Calculated properties

NbMo2Pt in P42/mmc, rhenium atom occupying a molybdenum lattice site, 1 in 16 | r²SCAN | density of states within about 0.4 eV of the Fermi level: 1.038 states/eV per atom
Y2Pt2Pd4B in I4/mmm | GGA-PBEsol | density of states within about 0.4 eV of the Fermi level: 0.359 states/eV per atom
Y2Pt4NiGa3 in C222, Cd substituting for Ga (8-fold site), 1 in 9 | r²SCAN | density of states within about 0.4 eV of the Fermi level: 0.496 states/eV per atom
In3Se in R-3m, I substituting for Se, 1 in 7 | HSE | density of states within about 0.4 eV of the Fermi level: 0.343 states/eV per atom
TaW3S5Se3 in Cm | r2SCAN+D3(BJ) | density of states within about 0.4 eV of the Fermi level: 0.247 states/eV per atom
YPt4Ga2Al in R-3m, zinc atom occupying a platinum lattice site (4-fold site), 1 in 16 | r²SCAN | density of states within about 0.4 eV of the Fermi level: 0.293 states/eV per atom
NbRh in Pmma | HSE | density of states within about 0.4 eV of the Fermi level: 0.729 states/eV per atom
MoPtPdNi in P4mm, neutral platinum antisite on the nickel site, 32-atom cell | r²SCAN | density of states within about 0.4 eV of the Fermi level: 0.836 states/eV per atom